DFT results

PtIn2 in Fm-3m, cubic, vanadium incorporated on the Pt sublattice, substituted fraction x = 1/8
functional: DFT-PBEsol
substitution energy E_sub: 3.1 eV